Simulation summary

AuPF6 [F-43m] by r2SCAN → formation energy -2.12 eV per atom
PdSiS4 [P2/m] by rev-vdW-DF2 → formation energy -0.55 eV per atom
InAl2C [P6_3/mmc] by HSE06 (remark: doubtful: it includes the strain energy of another functional's geometry) → formation energy -0.02 eV per atom
Zr5TiGa2C2 [Amm2] by r2SCAN+SOC → formation energy -0.79 eV per atom
Ag2HgGeS4 [I-42m] by SCAN → formation energy -0.27 eV per atom
Zr6HgZn [Pm-3] by PBEsol → formation energy -0.21 eV per atom
W2RuPt2Si4 [P3m1] by r2SCAN+rVV10 → formation energy -0.14 eV per atom
NaHg2GaO4 [I-42m] by r2SCAN → formation energy -1.14 eV per atom
Ru3RhPt2 [P3m1] by r2SCAN → formation energy 0.00 eV per atom
Sc4BiSe3 [Pmmm] by HSE06 (remark: doubtful: it includes the strain energy of another functional's geometry) → formation energy -1.48 eV per atom
BaAg2HfSe4 [I222] by PBEsol → formation energy -0.98 eV per atom
NbCo [Pnma] by HSE06 → formation energy 0.27 eV per atom
ZrTaNb [P3m1] by RPA@r2SCAN (remark: doubtful: it includes the strain energy of another functional's geometry) → formation energy 0.09 eV per atom
FeCoNi [Pnma] by vdW-DF-cx (remark: doubtful: it includes the strain energy of another functional's geometry) → formation energy 0.01 eV per atom
ThPb [R-3m] by HSE06 (remark: doubtful: it includes the strain energy of another functional's geometry) → formation energy -0.29 eV per atom
In5Sn2 [C2/m] by PET-OMAD-S (machine-learned potential) → formation energy 0.00 eV per atom